the reaction MoCp2Cl2* → Mo(cyclo[CCHCHCHCH])CpCl2* + H* on Mo(110) precovered with 3.4 C2H5 per nm² (1.75 nm² cell) was studied in harmonic transition-state theory on optB88-vdW//rev-vdW-DF2 (remark: the same calculation in rev-vdW-DF2 missed its lab check on clean surfaces' barriers; any barrier to entering the layer is left out; may be too fast, as any rise to the separated fragments isn't counted; further bonds break past the saddle), where its log10 of the reactive sticking coefficient at 300 °C, neglecting site blocking by the layer equals 0.0.